We ran r2SCAN+rVV10 on the band of the wag of NH2 bonded to Si (mixed with the Si-N stretch of NH2 bonded to Si; 4 modes per cell) at the reacting site before the step N-H* + HfCl4 → N-HfCl3* + HCl on Si(100)-(2×1), with one NH2 and one H on each dimer, and every NH2 on the same side of the row (1.2 nm² cell) and found that its intensity-weighted ⟨ν̃_harm⟩ is 528 cm-1 and its harmonic wavenumber with deuterium substituted for hydrogen is 419 cm-1. When GaAs:S (F-43m, [S] = 1.4×10²¹ cm⁻³, 6.25% of the As sublattice) (neutral dopants in a periodic supercell, undoped r2SCAN lattice parameters, without SOC) is calculated with HSE06 on r2SCAN geometries (remark: not checked against measurements), the doped-to-undoped band velocity ratio at the Fermi surface, corrected for supercell band folding is 0.96, the fraction of spectral weight remaining in the unfolded band at the Fermi surface (FS) is 83 %, the S band character at E<sub>F</sub> is 6.4 % and the fraction of the band on the replaced host atom prior to doping, at the Fermi surface is 2.4 %. We ran rev-vdW-DF2 on r2SCAN+rVV10 geometries on one Ru atom on free-standing monolayer graphene with a single C vacancy at 6% biaxial stretching (remark: the same calculation in r2SCAN+rVV10 missed its lab check) and found that its E<sub>ads</sub> at the most favorable site, referenced to the isolated atom, positive for binding is 10.23 eV, its transition-state energy for penetration relative to the free atom is -8.59 eV, its energy at the most stable site relative to an adatom on the pristine sheet is -7.68 eV and its transition-state energy for passing through the sheet, relative to an adatom on the pristine sheet is -6.04 eV. When the reaction Si-N + H2 → Si-H + H-N of one molecule with one Si-N bond in a-SiCN:H with 39 at.% H (modeled as Si<sub>36</sub>N<sub>22</sub>C<sub>28</sub>H<sub>54</sub>) (one site selected as typical, initial bond length 1.77 Å, attacked Si linked to 1 N and 3 C, leaving-group N to 3 Si at 113° and 119° to the bond being broken) is calculated with r2SCAN+rVV10 (remark: the glass is a bond-switching model; the highest of 2 saddles), the ZPE correction to the barrier measured from the separated reactants (free gas and empty glass) is 0.11 eV. When the reaction [C2H5O]* + MoCl5 → Cl* + [C2H5O]MoCl4 at a full inhibitor layer of ethanol (bound by EtOH + OH* → C2H5O* + H2O; 3.4 per nm²), less one molecule per cell, on a-SiO<sub>2</sub> slab with 4.1 surface OH per nm² (1.45 nm² supercell) is calculated with optB88-vdW//r2SCAN+rVV10 (remark: not checked against measurements; one patch of a glass that a learned potential made; the slab has a lower form), the ΔE‡ relative to the separated reactants is 0.24 eV, the activation barrier from the adsorbed state is 1.40 eV, the reaction energy before product desorption, relative to the separated reactants is -0.62 eV and the overall reaction energy, separated reactants to separated products is 0.08 eV. When the reaction Al-O + H2O → Al-OH + H-O of one molecule with one Al-O bond in Al<sub>2</sub>SiO<sub>5</sub> in the amorphous state (for one 1.92 Å Al–O bond chosen for its low-energy transition state, attacked Al coordinated by 5 O, leaving O by 3 Al, Al–O–Al angles 124° and 127° to that bond) is calculated with PBE0-D3(BJ) on r2SCAN+rVV10 geometries (remark: a learned potential made the glass; a higher saddle may lie on the way), the calculated zone-centre energy gap of the cell at the reaction's saddle point is 6.71 eV. When tetrakis(dimethylamido)hafnium adsorbed on a full inhibitor layer of butanoic acid (bound by nPrCOOH → C4H7O* + O* + ½ H2; 4.0 per nm²) on clean W(110) surface (1.48 nm² supercell) is calculated with transition-state theory on optB88-vdW//r2SCAN+rVV10 (remark: not checked against measurements; with estimated vibrations), the Arrhenius E<sub>a</sub> for molecular desorption at 250 °C is 1.08 eV, the lg(k<sub>des</sub>/s⁻¹), molecular desorption, T = 150 °C is 6.2, the lg(k<sub>des</sub>/s⁻¹), molecular desorption, T = 250 °C is 8.7 and the lg(k<sub>des</sub>/s⁻¹), molecular desorption, T = 350 °C is 10.3. When Zn on W's site in 2H-WS2 in P63/mmc (in the growth that favours it most, with chemical potentials relative to the elements of -1.95 eV for Zn and -2.74 eV for W) is calculated with r2SCAN+rVV10 with HSE06 band edges (remark: not checked against measurements), the E<sub>form</sub> at the VBM (q = 0) is 4.27 eV. When the conversion of surface-bound MoOF<sub>4</sub> and AlH<sub>2</sub> into surface-bound MoOF<sub>3</sub> and AlH<sub>2</sub>F on Mo(110) is calculated with rev-vdW-DF2, the length of the breaking Mo-F bond in the transition state is 2.24 Å, the F···Al distance in the TS geometry (bond making) is 2.52 Å, the TS imaginary mode frequency with a frozen slab (absolute value) is 89 cm-1, the net atomic Bader charges summed over the adsorbate in the transition state is -1.92 e and the ZPVE correction to the forward barrier height is -0.01 eV. We ran r2SCAN+rVV10 on pseudomorphic V on fcc Co(100) (1 monolayer) (remark: the program warned about an electronic state) and found that its vacuum level relative to the Fermi level is 5.27 eV, its shortest distance between the first layer and substrate Co atoms is 2.58 Å, its Bader charge per atom in the first layer is 0.33 e, its surface-layer spin moment per atom, magnitude, from Hirshfeld analysis is 0.10 μ_B and its top-layer d-band center, ε<sub>d</sub> − E<sub>F</sub> is 0.54 eV. We ran r2SCAN on a vacancy of O in HfSiO4 in I41/amd (in its lowest form at each charge) (remark: not checked against measurements) and found that its relaxation volume in charge state 0 is -3.3 Å3, its biaxial strain coefficient of the formation energy, (001) plane, tensile strain positive, charge state q = 0 is 47 meV/%, its strain sensitivity of the defect formation energy under [100] uniaxial tensile stress, signed minimum over orientations (q = 0) is 15 meV/% and its rate of change of the formation energy with uniaxial-stress tensile strain along [100], q = 0, highest value over orientations is 29 meV/%. We ran LDA on NaCl-type MgO with 4 Be substituted for Mg per 16 formula units (one quasi-random cell, (001) film clamped to the lattice of NbN, space group P1, pseudocubic axes a ≤ b) (remark: the same calculation in r2SCAN+rVV10 missed its lab check; the rock-salt cell is far from its ideal form; r2SCAN+rVV10 missed a lab check of how strain shifts anatase's soft mode) and found that its soft-mode frequency along the a axis is 109 cm-1, its wavenumber of the soft transverse optical phonon polarised along b is 109 cm-1, its soft phonon frequency for polarization along c is 178 cm-1, its soft-mode share of the a-axis lattice permittivity is 0.13, its soft-mode fraction of the ionic dielectric constant along b is 0.10 and its relative contribution of the soft mode to the lattice dielectric constant along c is 0.10. When a Zn atom (bonded to 5 O; 2.57 Å from the defect) at interstitial H (charge -1; as a hydroxyl; nearest metals Ga at 2.4 Å, Zn at 2.5 Å, Zn at 2.5 Å, Zn at 2.6 Å and Zn at 3.0 Å) in amorphous oxide of Ga and Zn in the atomic ratio 1:2 is calculated with r2SCAN (remark: not checked against measurements; a learned potential made the glass; it may ionize in a larger cell; metals trap two of the electrons, and in HSE06 such forms are almost never as stable as charge +1; without the cell's charged background, about 0.2 eV higher per unit of positive charge; with the core hole its sign may differ), the initial-state Zn 1s core-level binding energy shift relative to the Zn average in the defect-free film is -0.10 eV and the change in the atom's initial-state Zn 1s binding energy on introducing the defect is 0.10 eV. We ran r2SCAN+rVV10 on rock-salt AlN co-doped with 16.7 at.% Mg and 16.7 at.% Hf (cation basis) (σ = 0, single SQS configuration, Al<sub>32</sub>Mg<sub>8</sub>Hf<sub>8</sub>N<sub>48</sub>) (remark: this method missed its lab check) and found that its ΔE vs. wurtzite (B4) is 116.0 meV per formula unit. When the reaction Al* + 3 F* + 3 Hhfac(g) → Al vacancy + Al(hfac)3(g) + 3 HF(g) at a top Al atom (originally bonded to 3 F and 3 O) on fluorinated (0001)-oriented alpha-phase Al<sub>2</sub>O<sub>3</sub>, fluorine areal density 10.2×10¹⁴ cm⁻² (restructured surface, 1.37 nm² supercell) is calculated with RPBE//r2SCAN+rVV10 (remark: r2SCAN+rVV10 missed its lab check on which materials etch; the starting site has a lower form; the surface has many rebuilt forms, and lower ones may exist), the net reaction energy per atom removed is 2.39 eV. We ran HSE06+rVV10 on r2SCAN+rVV10 geometries on one Au atom on free-standing pristine monolayer h-BN, at 4% biaxial tension (as adsorbed, periodic sheet model with 72 atoms) and found that its E<sub>HOMO</sub> − E<sub>vac</sub> (atom side) is -5.30 eV and its lowest unoccupied level relative to vacuum on the atom side is -3.41 eV.